At the rev-vdW-DF2 level, SnO [Pmn2_1] shows an E − E(Cmc21) of -39.37 meV/atom.